First-principles data

| formula | space group | system | theory | remark | result |
|---|---|---|---|---|---|
| the gas-phase dissociative ionization e⁻ + AlMe3(SMe2) → AlMe3⁺ + Me2S + 2 e⁻ | - | - | CCSD(T)//ωB97X-D3(BJ) | not checked against measurements | thermodynamic threshold energy at 0 K 9.71 eV |
| freestanding HfO2 membrane with (-101) faces and 8 cation layers, derived from the monoclinic P21/c polymorph | - | p(2×1) cell, clean slab | one-shot HSE06 on r²SCAN+rVV10 orbitals and geometries | not checked against measurements | surface energy γ (mean of both faces) 1.47 J/m^2; relative energy ΔE referenced to monoclinic P21/c bulk 398.6 meV per cation |
| an isolated pair of neutral Cl and Pb atoms | - | lowest electronic state found, relative to the separate atoms | scalar-relativistic r²SCAN | not checked against measurements | interaction energy at a separation of 0.3 Å 8135.6 eV; interaction energy at a separation of 0.35 Å 5497.1 eV; interaction energy at a separation of 0.4 Å 3826.3 eV; interaction energy at a separation of 0.45 Å 2725.9 eV; interaction energy at a separation of 0.5 Å 1991.2 eV; interaction energy at a separation of 0.6 Å 1137.7 eV |
| Si–H oxidation in SiH2(SiH3)–H (Si model cluster) by HO2⁻(aq) | - | extra explicit H2O: 3, etchant: 1 mol/L, reaction type: multistep oxidation | ωB97M-V/SMD//B3LYP-D4 | this method missed its lab check; the change with temperature is unreliable | activation free energy at 80 °C (largest rise from the reactants or any earlier minimum) 93.5 kJ/mol; log₁₀(k_TST/s⁻¹) per bond (80 °C, [etchant] = 1 M) -1.0 |
| zinc-blende InP | F-43m | vacancy of P, in its lowest form at each charge | DFT (r2SCAN) | - | charge-state +1 relaxation volume, Fermi level pinned to the valence band edge -8.5 Å³; trace of the relaxation volume tensor for q = +1, EF at the CBM 5.2 Å³; minimum dE_f/dε over defect orientations for biaxial tensile strain in the (001) plane, q = +1, EF at the VBM 19 meV/%; biaxial strain coefficient of the defect formation energy ((001) plane, tensile positive), highest value over all orientations, charge state +1, Fermi energy at the valence-band edge 60 meV/%; strain derivative of the defect formation energy for uniaxial stress along [110] (tensile strain positive), charge state +1, EF at the VBM, minimum over defect orientations -5 meV/%; upper limit over orientations of the formation energy vs. tensile strain slope, uniaxial stress along [110], charge +1, Fermi energy at the valence band edge 65 meV/% |
| the reaction CH3CHCH* → CH3CCH* + H* on Ni(111) | - | - | rev-vdW-DF2 | - | TS C···H distance (bond cleavage) 1.28 Å; imaginary frequency of the transition state (magnitude, rigid slab) 126 1/cm; q_ads(TS), net Bader charge -0.49 e; ZPVE correction to the forward barrier height -0.10 eV |
| polar o-phase (Pca21) Hf0.5Zr0.5O2 (111) film with 4 layers of metal ions and vacuum on both sides | - | polar axis along c, alternating Hf and Zr planes, 4 H2O adsorbed on each surface and 1 H⁺ transferred from the positive to the negative surface per 45 Å² cell | r²SCAN+rVV10 | not checked against measurements | mean length of the bonds from OH to its 2 coordinating metal ions at the positive polar termination 2.25 Å; ⟨q_Bader⟩ for OH coordinated by 2 cations on the positive polar face -0.70 e; mean length of the bonds from OH to its 3 coordinating metal ions at the positive polar termination 2.29 Å; ⟨q_Bader⟩ for OH coordinated by 3 cations on the positive polar face -0.69 e; avg. H2O–cation bond length (H2O bound to 1 cation, positive polar face) 2.29 Å; average net Bader charge of 1-fold cation-coordinated H2O at the positive polar surface 0.00 e |
| *CH3NH2 → *CH3NH + *H over Mo(111) | - | - | harmonic transition-state theory on optB88-vdW//rev-vdW-DF2 | the same calculation in rev-vdW-DF2 missed its lab check on barriers | decadic logarithm of the forward rate coefficient in s⁻¹ at 200 °C 5.6; decadic logarithm of the forward rate coefficient in s⁻¹ at 300 °C 6.8; decadic logarithm of the forward rate coefficient in s⁻¹ at 400 °C 7.6; log₁₀(k_−1/s⁻¹), reverse step, per site with θ = 1 for each reacting adsorbate, T = 300 °C 0.1; log10 of the reaction probability per incident gas molecule at 300 °C 0.0 |
| AlN(0001) with 0.75 ML NH2 + 0.25 ML NH3 on the surface Al atoms | - | bis(2,4-dimethylpentadienyl)ruthenium adsorbed, 1.00 nm² supercell, gas pressure 10 Pa | transition-state theory on r²SCAN+rVV10 | not checked against measurements; the polar slab has an unscreened field | log10(θ) at adsorption-desorption equilibrium for the intact molecule, 250 °C, reactions ignored -7.2 |
| In-Ga-Zn oxide (amorphous, 1:1:2 metal atomic ratio) | - | O atom (neighbours Ga at 1.84 Å (which has 5 O), Zn at 1.96 Å (4 O), In at 2.09 Å (6 O)), non-defective cell, melt-quench realization 1, spectrum broadened by 1 eV, photon energies calibrated using the experimental ZnO peak | LAK with a full core hole on r²SCAN geometries | not checked against measurements; a learned potential made the glass | oxygen K-edge photoabsorption cross section at peak 1 of 2 1.23 Mb; cross section at the 2nd of 2 maxima in the O K-edge NEXAFS 0.87 Mb |
| CO2 adsorbed on the clean Ru(0001) surface | - | molecularly adsorbed at 0.99 per nm² | r²SCAN+rVV10 | - | surface deformation energy 0.11 eV; adsorbate deformation energy 3.30 eV; interaction energy between the deformed adsorbate and the deformed surface -4.11 eV; adsorption energy contribution from nonlocal vdW correlation -0.28 eV; change in zero-point energy upon adsorption -0.02 eV; ω_max of the adsorbate (harmonic) 1338 1/cm |
| polar orthorhombic HfO2 (space group 29) with cation-site Sr at 6.25% and compensating O vacancies on 3.12% of the O sublattice | - | stress-free, Hf30Sr2O62 SQS supercell, one configuration | r²SCAN+rVV10 | - | ⟨ε^S⟩, static relative permittivity 21.2; εa at fixed strain (static, long axis) 19.5; εb at fixed strain (static) 21.6; ε33^S (static, polar axis c) 22.5 |